{"formula": "Li5Sr4Ta7O24", "sg": "R3, no. 146", "xc": "r2SCAN", "ΔEf [eV atom⁻¹]": -3.06}
{"formula": "Au2Be", "sg": "I4/mmm, no. 139", "xc": "r2SCAN", "ΔEf [eV atom⁻¹]": -0.12}